DFT results

## tetragonal Ir1 Rh1 Ta1 Zn1 (I-4m2, No. 119), uniaxial ε_[001] = +1.5%, ε⊥ = 0
HSE06 results
DOS near EF (about ±0.2 eV): 0.241 states/eV per atom
Fermi velocity averaged over the Fermi surface: 8.528 10⁵ m/s
energy difference ΔE with respect to the unstrained lattice: 3.693 meV atom⁻¹
uniaxial stress (tension positive): 5.304 GPa

## tetragonal Cu1 Ga1 Nb4 (I422, No. 97)
AM05 results
DOS near EF (about ±0.2 eV): 0.805 states/eV per atom

## orthorhombic C1 Ge3 Si4 (Amm2, No. 38)
MS1 results
DOS near EF (about ±0.2 eV): 0.043 states/eV per atom

## Hf3Mn2In (Cmmm), on the lattice of Hf3Ti2In
PBEsol results
DOS near EF (about ±0.2 eV): 1.171 states/eV per atom
spin polarisation in the vicinity of the Fermi level: -13.67 %
largest on-site spin moment: 3.232 μB

## orthorhombic Ru1 Si2 Zr2 (Immm, No. 71)
PBEsol results
DOS near EF (about ±0.2 eV): 0.568 states/eV per atom
G_VRH: 101.2 GPa
aggregate Young's modulus Y (VRH): 255.8 GPa
Hill-averaged Poisson ratio: 0.264
longitudinal wave velocity of the polycrystalline aggregate: 6.772 km s⁻¹
S-wave velocity of the polycrystalline material: 3.836 km s⁻¹

## Ti2HfCN2 (Imm2), on the lattice of Ti2NbCN2
r2SCAN results
DOS near EF (about ±0.2 eV): 0.342 states/eV per atom
directionally averaged bare plasma frequency: 6.346 eV
(ρλ)_avg over directions: 8.604 10⁻¹⁶ Ω m²

## BaLa2Fe (R3m)
rev-vdW-DF2 results
DOS near EF (about ±0.2 eV): 1.009 states/eV per atom
Fermi velocity averaged over the Fermi surface: 2.279 10⁵ m/s

## tetragonal Ga1 P1 Pt5 (P4/mmm, No. 123), uniaxial strain ∥ [110]: -4.5%
r2SCAN results
DOS near EF (about ±0.2 eV): 0.198 states/eV per atom
energy difference ΔE with respect to the unstrained lattice: 37.22 meV atom⁻¹
uniaxial stress (tension positive): -18.71 GPa

## orthorhombic As3 In4 N1 (Pmm2, No. 25)
HSE03 results
DOS near EF (about ±0.2 eV): 0.023 states/eV per atom

## rhombohedral C1 Ge1 Si6 (R3m, No. 160), at a pressure of 15 GPa
LDA results
DOS near EF (about ±0.2 eV): 0.098 states/eV per atom

## monoclinic C1 Ta1 V1 (Cm, No. 8)
LDA results
DOS near EF (about ±0.2 eV): 0.496 states/eV per atom

## cubic Ir1 Ni1 W6 (Pm-3, No. 200)
PBEsol results
DOS near EF (about ±0.2 eV): 1.179 states/eV per atom

## orthorhombic Co1 Cu1 Pd8 (Cmmm, No. 65), at a pressure of 3 GPa
vdW-DF results
DOS near EF (about ±0.2 eV): 1.544 states/eV per atom
spin polarisation in the vicinity of the Fermi level: -40.30 %
largest on-site spin moment: 2.052 μB

## cubic Ir2 Pb1 Sc1 (Fm-3m, No. 225)
r2SCAN+SOC results
DOS near EF (about ±0.2 eV): 0.386 states/eV per atom
largest on-site spin moment: 0.508 μB
magnitude of the largest atomic orbital magnetic moment: 0.067 μB

## cubic Ba2 Ir1 O6 (Fm-3m, No. 225)
TM results
DOS near EF (about ±0.2 eV): 0.623 states/eV per atom

## tetragonal Ba1 P4 Pd2 (I4/mmm, No. 139), in the unit cell of BaNi₂P₄
HSE06 results
DOS near EF (about ±0.2 eV): 0.180 states/eV per atom